α-quartz SiO₂, Ir in an interstitial position, charge +2, spin 1/2, about C1 symmetry, nucleus: O with 2 Si at 1.63 to 1.66 Å and 1 Ir at 2.47 Å, 2.47 Å from the atom with the most spin / HSE06 (remark: the sign means little, as η is near 1) / oxygen-17 quadrupole coupling constant (QCC): 4.71 MHz / electric field gradient asymmetry parameter: 0.99
ZrSiO₄ [I4₁/amd], oxygen divacancy, charge -1, spin 1/2, about C2 symmetry, nucleus: O with 1 Si at 1.61 Å and 2 Zr at 2.21 to 2.24 Å, 2.24 Å from the atom with the most spin, mean of 2 alike / PBEsol on HSE06 geometries (remark: this charge is never the stable one; the sign means little, as η is near 1) / oxygen-17 quadrupole coupling constant (QCC): 2.53 MHz
MgO [Fm-3m], Re on Mg's site, charge +1, spin 1, about D4h symmetry, nucleus: O with 6 Mg at 2.07 to 2.12 Å, 4.69 Å from the atom with the most spin, mean of 16 alike / r2SCAN on HSE06 geometries / oxygen-17 quadrupole coupling constant (QCC): -0.09 MHz / site spin magnetisation (Voronoi-cell integration): 0.001 electrons
ferroelectric orthorhombic HfO₂, defect pair of the O vacancy and Sc on the Hf site, charge +2, spin 1/2, on the O site with 3 Hf at a mean 2.10 Å, about C1 symmetry, nucleus: O with 2 Hf at 2.06 to 2.18 Å and 1 Sc at 2.09 Å, 2.73 Å from the atom with the most spin / HSE06 (remark: the electron may be partly the host's own; the sign means little, as η is near 1) / oxygen-17 quadrupole coupling constant (QCC): -1.15 MHz / electric field gradient asymmetry parameter: 0.98
β-Ga₂O₃, defect pair of Li on the Ga site and In on the Ga site, charge -1, spin 1/2, on the Ga site with 4 O at a mean 1.84 Å and the Ga site with 6 O at a mean 2.00 Å, about C1 symmetry, nucleus: O with 3 Ga at 1.85 to 1.95 Å, 2.76 Å from the atom with the most spin / r2SCAN on HSE06 geometries / oxygen-17 quadrupole coupling constant (QCC): 6.94 MHz / site spin magnetisation (Voronoi-cell integration): 0.017 electrons
B4 ZnO, defect pair of Li in an interstitial position and Cu on the Zn site, charge +1, spin 1/2, about C1 symmetry, nucleus: O with 1 Cu at 1.87 Å and 3 Zn at 1.97 to 2.00 Å, 1.87 Å from the atom with the most spin / r2SCAN on HSE06 geometries / oxygen-17 quadrupole coupling constant (QCC): -1.48 MHz / site spin magnetisation (Voronoi-cell integration): 0.080 electrons
monoclinic ZrO₂, Au on the Zr site, charge -2, spin 1/2, about C1 symmetry, nucleus: O with 1 Au at 2.09 Å and 3 Zr at 2.09 to 2.24 Å, 2.09 Å from the atom with the most spin / r2SCAN on HSE06 geometries / oxygen-17 quadrupole coupling constant (QCC): -2.97 MHz / site spin magnetisation (Voronoi-cell integration): 0.079 electrons
anatase (TiO₂), Co on the Ti site, charge +2, spin 3/2, about C1 symmetry, nucleus: O with 3 Ti at 1.91 to 2.00 Å, 4.21 Å from the atom with the most spin, mean of 2 alike / HSE06 (remark: a lower, rearranged state exists; the sign means little, as η is near 1) / oxygen-17 quadrupole coupling constant (QCC): -1.16 MHz / electric field gradient asymmetry parameter: 0.92
HfZrO4 [Pc], C on O's site next to Y on Hf's site, polar orthorhombic phase, Hf and Zr in alternate (001) planes, charge 0, spin 1/2, on the O site with 2 Hf and 2 Zr at a mean 2.19 Å, about C1 symmetry, nucleus: O with 1 C at 1.43 Å, 2 Zr at 2.17 to 2.22 Å and 2 Hf at 2.58 to 2.73 Å, 1.43 Å from the atom with the most spin / r2SCAN on HSE06 geometries (remark: this charge is never the stable one) / oxygen-17 quadrupole coupling constant (QCC): -7.64 MHz / site spin magnetisation (Voronoi-cell integration): 0.105 electrons
alpha-Al₂O₃, defect pair of N on the O site and Ge on the Al site, charge +1, spin 1/2, about C1 symmetry, nucleus: O with 3 Al at 1.89 to 2.01 Å and 1 Ge at 1.96 Å, 2.69 Å from the atom with the most spin / r2SCAN on HSE06 geometries / oxygen-17 quadrupole coupling constant (QCC): 2.78 MHz / site spin magnetisation (Voronoi-cell integration): 0.021 electrons
tetragonal SrTiO3 [I4/mcm], Na on Sr's site next to Na on Sr's site, charge -1, spin 1/2, about C1 symmetry, nucleus: O with 2 Ti at 1.90 to 1.98 Å and 2 Sr at 2.69 to 2.73 Å, 2.72 Å from the atom with the most spin, mean of 2 alike / HSE06 (remark: this charge is never the stable one; some of the distortion may be the host's own; the sign means little, as η is near 1) / oxygen-17 quadrupole coupling constant (QCC): -1.32 MHz / electric field gradient asymmetry parameter: 0.98
hafnon (HfSiO₄), vanadium on the Hf site, charge -1, spin 1, about Cs symmetry, nucleus: O with 1 Si at 1.62 Å, 1 Hf at 2.10 Å and 1 V at 2.28 Å, 2.28 Å from the atom with the most spin / PBEsol on HSE06 geometries (remark: the sign means little, as η is near 1) / oxygen-17 quadrupole coupling constant (QCC): 2.84 MHz